| compound | method | remark | thermochemical threshold at 0 K [eV] |
|---|---|---|---|
| dissociative ionization of gas-phase GaFI2 by electron impact to give GaI2⁺ + F + 2e⁻ | CCSD(T)//ωB97X-D3(BJ) | not checked against measurements | 12.47 |
| ionizing collision of an electron with a free AlOF molecule producing AlO + F⁺ + 2e | PBE0-D3(BJ)//ωB97X-D3(BJ) | not checked against measurements | 23.10 |